Simulation summary

- bare (0001)-oriented Ru, band of the symmetric C-H stretch of CH3 bonded to N (3 modes per cell) at the reacting site after the step Ta(NMe2)5 → Ta(NMe2)4* + NMe2*, 1.0 nm² cell: r2SCAN+rVV10 (remark: not checked against measurements; the product may have lower forms) IIR per cell (E ⊥ surface) 170 km/mol
- MgO, fluorine incorporated on the oxygen sublattice next to titanium incorporated on the magnesium sublattice (FO–TiMg), in its lowest form at each charge: DD-r2SCAN (remark: the supercell may bias an open shell's anisotropy; not checked against measurements) strain derivative of the defect formation energy, dE_f/dε, for biaxial tension in the (001) plane, q = +1, EF at the VBM -88 meV/%, formation energy change per unit tensile strain under [110] uniaxial stress, q = +1, EF at the valence band maximum -41 meV/%
- second transition state of H3PO4-aided water attack on the SiO2 model cluster SiF3-OSi(OH)F2 in aqueous solution (Si–O cleavage pathway), 3 further explicit waters, etchant at 1 mol/L, associative path; at this point: H transfer: B3LYP-D4/C-PCM Si–O distance to the leaving group 1.668 Å, magnitude of the unstable-mode frequency 331 1/cm
- aqueous cleavage of the Si-O bond of Si(OH)2-O in the ring Si(OH)2O(SiH2O)2 (a cluster model of strained SiO2) by two HF, 3 further explicit waters, etchant at 1 mol/L, its parts already together, an alternative to the lowest path found, associative path: ωB97M-V/SMD//B3LYP-D4 (remark: this method missed its lab check) ΔG‡(25 °C, largest rise from reactants or any earlier minimum) 59.2 kJ mol⁻¹
- magnesium adatom on zinc (0001): RPBE (remark: the same calculation in r2SCAN+rVV10 missed its lab check on metal adatoms) Ead, free-atom reference (negative for exothermic adsorption) -0.372 eV
- ZrB2 [No. 191], cadmium incorporated on the boron sublattice (CdB): optB86b-vdW on r2SCAN geometries (remark: not checked against measurements; may not be converged with the cell's size) Cd impurity formation energy, referenced to bulk Cd and bulk B 6.27 eV
- amorphous In-Ga-O with In:Ga = 2:1, Ga atom (bonded to 5 O; 3.79 Å from the defect) at an O vacancy (charge 0; the missing O was bonded to 1 In and 2 Ga; nearest metals In at 1.5 Å, Ga at 1.9 Å, In at 3.2 Å, Ga at 3.2 Å and Ga at 3.4 Å): r²SCAN (remark: such values missed their lab check; a learned potential made the glass; includes a lasting rearrangement of the glass) ⁷¹Ga quadrupole coupling C_Q (eQV_zz/h) 14.2 MHz, EFG tensor asymmetry 0.51
- a single Ag adatom on Cu(111) under 1.5% of biaxial compression: r2SCAN+rVV10 shortest adatom–Cu bond length at the saddle point of the hop with the lowest activation energy 2.48 Å, saddle-point height over the outermost atom of the clean surface, lowest-energy hopping path 2.06 Å, Bader charge at the transition state of the lowest-barrier hop 0.04 e, abs(μ_spin) on the adatom (Hirshfeld, easiest-hop saddle) 0.00 μ_B
- formation of Ni(CH2CHCH2)(CH2CHCH)* and H* from Ni(CH2CHCH2)2* on the Al/Ni-terminated NiAl(110) slab with C2H5 preadsorbed at a surface density of 5.3 nm⁻², 0.94 nm² cell: rev-vdW-DF2 (remark: this method missed its lab check on clean surfaces' barriers; the layer has a lower arrangement that the search missed; the layer rearranges into a higher form than its reference, and a lower one may exist) intrinsic activation energy of the surface step, from the adsorbed reactant 1.67 eV, apparent activation barrier, referenced to the gas-phase reactant 1.20 eV
- 4H-SiC, magnesium incorporated on the silicon sublattice next to an interstitial fluorine atom (Mg_Si–F_i), on the quasi-cubic site of Si, net spin 1 μB at charge 0 and 0 μB at charge -1: HISS (remark: this method missed its lab check) (0/−1) thermodynamic transition level above the valence band edge 1.40 eV, (0/−1) thermodynamic transition level below the conduction band edge 2.28 eV
- the reaction NiCp(NO)* → Ni(cyclo[CCHCHCHCH])(NO)* + H* on Ni/Si-terminated NiSi(111) precovered with 5.2 CH3 per nm², 1.16 nm² cell: r2SCAN+rVV10//rev-vdW-DF2 (remark: the same calculation in rev-vdW-DF2 missed its lab check on clean surfaces' barriers; the barrier may be too high, as the path starts above the reactants' lowest state; the layer rearranges into a higher form than its reference, and a lower one may exist) apparent activation barrier, referenced to the gas-phase reactant 0.67 eV, ΔETS relative to the clean surface (gas-phase reference for both) 2.26 eV
- otherwise clean GaAs(110), reaction CH3* → CH2* + H* (decomposition of an adsorbed fragment; the group's H moves to a surface Ga atom that is two bonds from its site, and its C atom bonds to a surface As atom that is bonded to its site) at two bonded surface atoms (Ga-CH3 and As-H), 1.35 nm² cell: r2SCAN+rVV10 transition-state interatomic distance of the H–Ga bond made in the reaction 1.64 Å, transition-state interatomic distance of the C–As bond made in the reaction 2.97 Å, transition-state interatomic distance of the C–H bond broken in the reaction 2.11 Å, lower bound on the imaginary frequency of the transition state 793 1/cm
- fluorine ad-atom on a single freestanding sheet of 2H-phase WTe2: dielectric-dependent range-separated hybrid r2SCAN (remark: such values missed their lab check) (+1/−1) thermodynamic transition level above the valence band edge 0.64 eV, (+1/−1) thermodynamic transition level below the conduction band edge 1.26 eV, ε(+1/-1) − E_vac -4.56 eV
- amorphous In-Zn-O with In:Zn = 2:1, In atom (neighbours O at 2.10, 2.19, 2.21 and 2.28 Å; H at 1.81 Å; nearest metal In at 3.02 Å; 1.81 Å from the defect) at an O vacancy holding two H (charge 0; as two H on metals; the missing O was bonded to 4 In; nearest metals In at 2.1 Å, In at 2.3 Å, In at 2.4 Å, In at 2.8 Å and Zn at 3.7 Å): HSE06 on r2SCAN geometries (remark: such values missed their lab check, which had only other elements; a learned potential made the glass) ¹¹⁵In NMR quadrupolar coupling parameter C_Q -268 MHz, EFG tensor asymmetry 0.65
- monoclinic HfO2(-111) hydroxylated to 2.3 terminal OH/nm² and 2.3 bridging OH/nm², reaction O-H* + SiH(NMe2)3 → O-SiH(NMe2)2* + HNMe2 (first ligand exchange), 1.31 nm² cell: HSE06-D3(BJ)//r2SCAN+rVV10 (remark: not checked against measurements; other bonds change too; the by-product is still bonded) energy of the adsorbed products relative to the separated reactants, prior to desorption -1.16 eV
- reaction Ti(N(CH3)2)2Cl2* + SiCl3* → Ti(N(CH3)2)2Cl* + SiCl4* on Si-terminated C49-TiSi2(021) (axes a < c < b): harmonic transition-state theory on RPBE//rev-vdW-DF2 (remark: further bonds break past the saddle) log10 of the site-normalized forward rate constant in s⁻¹ at unit coverages, 200 °C 0.6, log10 of the site-normalized forward rate constant in s⁻¹ at unit coverages, 300 °C 2.9, log10 of the site-normalized forward rate constant in s⁻¹ at unit coverages, 400 °C 4.4, log10 of the reverse rate coefficient in s⁻¹ per surface site at 300 °C, for unit coverages of the reacting species 5.2
- an O vacancy with added F near the interface of nitrided SiO2 on the polar faces of 4H-SiC, 0.9 Å into the amorphous SiO2 from interface 1, the Si face, (0001), of 4H-SiC against nitrided SiO2: r²SCAN (remark: one site in one model; shallow levels aren't counted) favoured charge state with the Fermi energy at the 4H-SiC VBM 1 e, stable charge state at the CBM of 4H-SiC -1 e
- an extra Sn atom in amorphous TiO2, charge +4, mean over cells' lowest sites: r²SCAN (remark: a learned potential made the glass) Bader charge of Sn 2.60 e, total magnetic moment 0.0 μ_B
- gaseous B(SiCl3)Cl2, name: dichloro(trichlorosilyl)borane: binary-encounter-Bethe (BEB) theory on G0W0 levels//ωB97X-D3(BJ) (remark: this method missed its lab check) peak value of the total electron ionisation cross-section Q_ion 20.9 Å²
- SiClOCH(CH3)2(ads) → SiOCH(CH3)2(ads) + Cl(ads) on Ti5Si3(0001) with mixed Si/Ti termination: harmonic transition-state theory on optB88-vdW//rev-vdW-DF2 (remark: the same calculation in rev-vdW-DF2 missed its lab check on barriers; the program warned about an electronic state; the barrier may be far too high, as the top wasn't joined to the reactant; no saddle, as the path falls straight to the products) 200 °C forward rate constant, log10(k/s⁻¹) 3.0, 300 °C forward rate constant, log10(k/s⁻¹) 4.7, 400 °C forward rate constant, log10(k/s⁻¹) 6.0, log10 of the reverse rate coefficient in s⁻¹ per surface site at 300 °C, for unit coverages of the reacting species -2.1
- tetragonal rutile SnO2, aluminum incorporated on the tin sublattice (AlSn), neutral, 1 unpaired electron, averaged over directions: r2SCAN + T-matrix and Boltzmann transport (remark: this method missed its lab check; leaves out scattering by the defect's spin or reorientation; sensitive to a small gap between the defect's levels) lattice thermal conductivity κL (300 K, 1e17 defects/cm³) 47.1 W/m·K, 300 K lattice thermal conductivity at a defect density of 1E18 cm-3 46.9 W/m·K, κ_lat(300 K) at a defect concentration of 1×10¹⁹ cm⁻³ 44.6 W/m·K, lattice contribution to the thermal conductivity at room temperature with 1 × 10²⁰ defects per cm³ 32.2 W/m·K, lattice thermal conductivity (LTC) with 1 × 10^21 defects/cm^3 at room temperature 13.6 W/m·K
- Ta-doped α-Ga2O3 (R-3c) with 6.25% of the Ga sites substituted (2.6×10²¹ cm⁻³), periodic array of neutral dopants, at the undoped r2SCAN lattice, no spin-orbit coupling: r²SCAN (remark: the same calculation in HSE06 missed its lab check; dopant states pin the Fermi level, so the carrier count is an estimate) calculated Δ(EC − EV) on doping for the host-like band edges 0.253 eV
- Al [No. 225], random substitution of aluminum by niobium, 2.9 per 100 lattice sites: PBEsol density of states at the Fermi level 0.41 states/(eV atom)
- amorphous InGaZnO4, reaction Zn-O + H2 → Zn-H + H-O of one molecule with one Zn-O bond, at one 1.99 Å bond picked for a low product, with the attacked Zn bonded to 4 O, and the leaving O to 1 Ga, 1 Zn and 1 In at angles of 100° and 116° to the bond, in the product: r2SCAN+rVV10 (remark: a learned potential made the glass; other bonds change too; reducing the cations instead may be far more favourable) Zn···O separation of the attacked centre and the leaving atom 3.01 Å, distance between the attacked Zn and the attacking H of the molecule 1.68 Å, distance between the molecule's attacking and transferred hydrogen atoms 1.53 Å, distance between the leaving-group oxygen and the transferring hydrogen 0.98 Å